formula, symmetry, method, result
Zn3MoO6, #113, r2SCAN+rVV10, ρ_calc 5.57 g/cc; energy relative to competing phases 77 meV atom⁻¹; cohesive energy (E_coh) 4.62 eV/atom
Ba4La2Fe3GaO12F2, P4mm, r2SCAN+U, ρ_calc 6.33 g/cc; energy relative to competing phases 14 meV atom⁻¹
Zr2Si2SbTe, P4/nmm, r2SCAN, ρ_calc 6.25 g/cc; energy relative to competing phases 8 meV atom⁻¹; cohesive energy (E_coh) 5.02 eV/atom; N(EF) 0.21 per eV per atom
Ti5Sn2B8, #187, r2SCAN, ρ_calc 5.66 g/cc; energy relative to competing phases 41 meV atom⁻¹; cohesive energy (E_coh) 6.20 eV/atom; N(EF) 0.18 per eV per atom
SmAl4C3N, #164, r2SCAN, ρ_calc 4.63 g/cc; energy relative to competing phases 63 meV atom⁻¹
Nb4AsSe, #51, r2SCAN+rVV10, ρ_calc 7.99 g/cc; energy relative to competing phases 103 meV atom⁻¹; cohesive energy (E_coh) 6.03 eV/atom; N(EF) 0.43 per eV per atom
Cu13O7, C2/c, r2SCAN+U+rVV10, ρ_calc 6.19 g/cc; energy relative to competing phases 31 meV atom⁻¹; N(EF) 0.11 per eV per atom
La2MoO6, #142, r2SCAN+U, ρ_calc 5.78 g/cc; energy relative to competing phases -53 meV atom⁻¹